DFT results

crystal  system  method  remark  result
uncoated wurtzite-phase ZnO (10-10)  ordered monolayer of the carboxylic acid C5H10O2 (R-COOH → RCOO* + H*, R = butyl, H* on a surface anion)  r²SCAN+rVV10 on rev-vdW-DF2 geometries  not checked against measurements; a small difference, which magnifies errors  differential reaction energy per molecule from 2.98 to 3.98 molecules/nm² (negative = favorable) -1.6 eV; differential reaction energy per molecule from 3.98 to 4.47 molecules/nm² (negative = favorable) -1.3 eV
bare Rh(111)  ordered monolayer of the alcohol C8H18O (R-OH → RO* + ½ H2, R = octyl)  BEEF-vdW on rev-vdW-DF2 geometries  not checked against measurements; a small difference, which magnifies errors  differential reaction energy per molecule from 4.02 to 4.60 molecules/nm² (negative = favorable) 0.4 eV; differential reaction energy per molecule from 4.60 to 5.36 molecules/nm² (negative = favorable) -0.2 eV
4H-SiC(0001) slab whose top Si atoms each carry one OH  ordered monolayer of the aminosilane C10H12F5NSi (O-H* + R-SiMe2(NMe2) → O-SiMe2R* + HNMe2, R = pentafluorophenyl)  r²SCAN+rVV10 on rev-vdW-DF2 geometries  not checked against measurements; on the hexagonally stacked one of this polytype's two terraces; a small difference, which magnifies errors  differential reaction energy per molecule from 2.04 to 2.44 molecules/nm² (negative = favorable) 2.9 eV; differential reaction energy per molecule from 2.44 to 3.05 molecules/nm² (negative = favorable) 0.7 eV
bare Ir(111)  ordered monolayer of the carboxylic acid C3H6O2 (R-COOH → RCOO* + ½ H2, R = ethyl)  optB88-vdW on rev-vdW-DF2 geometries  not checked against measurements; a thicker slab probably binds a little more strongly; a small difference, which magnifies errors  differential reaction energy per molecule from 3.93 to 4.49 molecules/nm² (negative = favorable) -1.7 eV; differential reaction energy per molecule from 4.49 to 5.24 molecules/nm² (negative = favorable) -0.9 eV
clean rutile TiO2(110)  ordered monolayer of the alcohol C4H10O (R-OH → RO* + H*, R = butyl, H* on a surface anion)  r²SCAN+rVV10 on rev-vdW-DF2 geometries  not checked against measurements; sensitive to the slab's thickness; a small difference, which magnifies errors; at one density or more, not every molecule is bonded to the surface; at one density or more, protons moved, so the layer isn't quite the equation's product  differential reaction energy per molecule from 3.49 to 5.23 molecules/nm² (negative = favorable) -0.5 eV
unmodified ZrO2(-111) in the monoclinic phase  ordered monolayer of the phosphonic acid C12H11O3P (R-PO(OH)2 → RPO3H* + H*, R = biphenyl-4-yl, H* on a surface anion)  rev-vdW-DF2  not checked against measurements; a small difference, which magnifies errors; at one density or more, a proton has passed between the heads, so the equation gives their average form; at one density or more, protons moved, so the layer isn't quite the equation's product  differential reaction energy per molecule from 2.25 to 4.51 molecules/nm² (negative = favorable) -2.5 eV
bare Pt(111)  ordered monolayer of the sulfonic acid C4H10O3S (R-SO3H → RSO3* + ½ H2, R = butyl)  BEEF-vdW on rev-vdW-DF2 geometries  not checked against measurements; a small difference, which magnifies errors; at one density or more, includes a rearrangement of the surface  differential reaction energy per molecule from 3.75 to 4.28 molecules/nm² (negative = favorable) -0.4 eV; differential reaction energy per molecule from 4.28 to 5.00 molecules/nm² (negative = favorable) 0.4 eV
bare monoclinic HfO2(001)  ordered monolayer of the carboxylic acid C12H24O3 (R-COOH → RCOO* + H*, R = 11-hydroxyundecyl, H* on a surface anion)  rev-vdW-DF2  not checked against measurements; the surface may rebuild to a lower form; a small difference, which magnifies errors; at one density or more, includes a rearrangement of the surface  differential reaction energy per molecule from 2.53 to 3.79 molecules/nm² (negative = favorable) -3.1 eV
bare (100)-oriented MgO surface  ordered monolayer of the amine C8H19N (R-NH2 → RNH2*, R = octyl)  r²SCAN+rVV10 on rev-vdW-DF2 geometries  not checked against measurements; a small difference, which magnifies errors  differential reaction energy per molecule from 3.25 to 3.79 molecules/nm² (negative = favorable) -1.3 eV; differential reaction energy per molecule from 3.79 to 4.55 molecules/nm² (negative = favorable) -1.5 eV
bare Nb(110)  ordered monolayer of the thiol C6H6S (R-SH → RS* + ½ H2, R = phenyl)  rev-vdW-DF2  not checked against measurements; a small difference, which magnifies errors  differential reaction energy per molecule from 4.34 to 5.21 molecules/nm² (negative = favorable) -1.7 eV
pristine (111) facet of Au  ordered monolayer of the phosphonic acid C18H39O3P (R-PO(OH)2 → RPO3* + H2, R = octadecyl)  rev-vdW-DF2  not checked against measurements; without the herringbone reconstruction; a small difference, which magnifies errors  differential reaction energy per molecule from 3.43 to 3.92 molecules/nm² (negative = favorable) -0.3 eV; differential reaction energy per molecule from 3.92 to 4.58 molecules/nm² (negative = favorable) -0.1 eV
bare rutile SnO2(110)  ordered monolayer of the amine C18H39N (R-NH2 → RNH2*, R = octadecyl)  BEEF-vdW on rev-vdW-DF2 geometries  not checked against measurements; sensitive to the slab's thickness; a small difference, which magnifies errors  differential reaction energy per molecule from 2.33 to 3.11 molecules/nm² (negative = favorable) -1.4 eV